First-principles data

We ran DSH on NaCrSe2 in P-3m1 and found that its theoretical band gap is 1.86 eV.

In experiments on unstrained InSb (sphalerite, F-43m), the band gap is 0.17 eV (300 K, direct). When wurtzite InSb in P63mc (+2.4% uniaxial strain along [0001]) is calculated with SCAN, the theoretical band gap is 0.00 eV.